First-principles data

Measurements on AgAlTe2 (I-42d) find a band gap of 2.27 eV (chalcopyrite, direct). r2SCAN+rVV10 predicts that chalcopyrite AgAlTe2 has a calculated direct gap E_g,dir with spin-orbit coupling included of 1.55 eV.